Simulation summary

At the PBEsol level, CZTS [Pmn2₁] shows an optical transition energy (median) of 3.700 eV.
According to r2SCAN, ordered In₀.₃₇₅Ga₀.₅Al₀.₁₂₅P [Pm] has an optical transition energy (median) of 4.674 eV.